Calculations on HfZr₂GeO₈ (P2/m, monoclinic) with DFT (PBEsol) yield a mean interatomic distance between zirconium and its 6 nearest neighbouring atoms of 2.087 Å. With DFT (PBE), we obtain for ZrSnSi2O8 (Immm) a mean interatomic distance between zirconium and its 6 nearest neighbouring atoms of 2.077 Å. Calculations on Zr3GeO8 (P2/m) with DFT (PBEsol) yield a mean interatomic distance between zirconium and its 6 nearest neighbouring atoms of 2.089 Å. Calculations on ZrTiCl8 (P2) with PBE+D3(BJ) yield a mean interatomic distance between zirconium and its 6 nearest neighbouring atoms of 2.491 Å and a mean interatomic distance between titanium and its 6 nearest neighbouring atoms of 2.381 Å. With DFT (PBE), we obtain for Hf₆ZrTiC₂N₆ (Pm, monoclinic) a mean interatomic distance between zirconium and its 6 nearest neighbouring atoms of 2.278 Å and a mean interatomic distance between titanium and its 6 nearest neighbouring atoms of 2.239 Å. With DFT (PBE), we obtain for Pb₃HfZrTiO₉ (Cm, monoclinic) a mean interatomic distance between zirconium and its 6 nearest neighbouring atoms of 2.121 Å and a mean interatomic distance between hafnium and its 6 nearest neighbouring atoms of 2.101 Å. With DFT (PBEsol), we obtain for HfZrTi₂O₈ (P2, monoclinic) a mean interatomic distance between zirconium and its 6 nearest neighbouring atoms of 2.072 Å and a mean interatomic distance between hafnium and its 6 nearest neighbouring atoms of 2.068 Å. With r2SCAN+D3(BJ), we obtain for Zr₂Sn₃Se₁₀ (C2/m, monoclinic) a mean interatomic distance between zirconium and its 6 nearest neighbouring atoms of 2.707 Å. Calculations on Li₄HfZrO₆ (C2, monoclinic) with DFT (PBE) yield a mean interatomic distance between zirconium and its 6 nearest neighbouring atoms of 2.110 Å and a mean interatomic distance between hafnium and its 6 nearest neighbouring atoms of 2.091 Å. With rev-vdW-DF2, we obtain for WZrMo₂Se₈ (Pmm2, orthorhombic) a mean interatomic distance between zirconium and its 6 nearest neighbouring atoms of 2.656 Å. With DFT (PBEsol), we obtain for ordered Hf₀.₂₅Zr₀.₇₅O₂ (C2/m, monoclinic) a mean interatomic distance between zirconium and its 6 nearest neighbouring atoms of 2.097 Å. Calculations on Al₄ZrTiO₁₀ (Amm2, orthorhombic) with r2SCAN meta-GGA yield a mean interatomic distance between zirconium and its 6 nearest neighbouring atoms of 2.093 Å. With PBE+D3(BJ), we obtain for ordered Zr₀.₇₅Ti₀.₂₅Te₂ (P2/m, monoclinic) a mean interatomic distance between zirconium and its 6 nearest neighbouring atoms of 2.870 Å. With r2SCAN meta-GGA, we obtain for Zr₃CN₂ (P2₁/m, monoclinic) a mean interatomic distance between zirconium and its 6 nearest neighbouring atoms of 2.316 Å. With DFT-LDA, we obtain for Hf4Zr2C3N3 (C2/m) a mean interatomic distance between zirconium and its 6 nearest neighbouring atoms of 2.272 Å and a mean interatomic distance between hafnium and its 6 nearest neighbouring atoms of 2.274 Å. Calculations on Pb₄Hf₃ZrS₁₂ (Pm, monoclinic) with DFT-LDA yield a mean interatomic distance between zirconium and its 6 nearest neighbouring atoms of 2.531 Å and a mean interatomic distance between hafnium and its 6 nearest neighbouring atoms of 2.517 Å.